Calculated properties

When chlorine at an interstitial site (Clᵢ) in cristobalite-like germanium(IV) selenide (I4̄2d, tetragonal) is calculated with DFT-HSE06 (remark: this charge state isn't settled), the Cl–Ge nearest-neighbour bond length for charge -3 is 2.33 Å.